Computed values

Q: What does optB88-vdW give for PtTaSe₄ (space group P3̄m1, trigonal)?
A: The DOS within ~0.4 eV of EF is 0.335 states/eV per atom.

Task: estimate the DFT-PBEsol result for cubic gallium(III) arsenide (110) (d_slab = 4.1 Å) (remark: doubtful: it includes the strain energy of another functional's geometry).
Answer: surface energy σ 0.6 J/m^2
Experimentally, it has a surface energy of 0.86 J/m² (zinc-blende, (110) face).

Q: What does DFT-PBE give for AlMnVC (space group P6̄m2, hexagonal)?
A: The cell length a is 2.888 Å and the lattice constant c is 12.70 Å.

Q: What does DFT-PBEsol give for a Pb_In center in a sheet of GaInSSe (1 out of 9)?
A: The cell length a is 3.813 Å, the thickness d from the bottommost to the topmost atom is 5.161 Å, the doped-site bond distance d_avg, averaged over the 4 nearest neighbours is 2.708 Å and the per-atom area change ΔA/A0 is 1.088 %.

Task: estimate the PBE+D3(BJ) result for a (001) film of LaC2 (about 13 Å thick, with Si for the outermost C).
Answer: DOS within ~0.2 eV of EF 0.362 states/eV per atom

Task: estimate the DFT (r2SCAN) result for Pd substituting for Ni in CoPtNi (space group P3m1) (25% Pd).
Answer: DOS within ~0.4 eV of EF 0.898 states/eV per atom, degree of spin polarisation around EF -67.74 %, net spin magnetic moment per cell 11.55 μB and largest local spin magnetic moment μ_spin 2.089 μB

Task: estimate the DFT-PBEsol result for a neutral V_O center (next to 1 Mg and 3 Zn) in ZnMgO₂ (space group P3m1, trigonal) (36-atom simulation cell).
Answer: avg. 1NN radial relaxation around the defect (+ outward, − inward) -0.130 Å and greatest distance moved by any host atom 0.232 Å

Q: What does PBE+D3 give for Cs₂ClBr (space group P4/mmm, tetragonal)?
A: The mean atomic volume is 49 A^3/atom.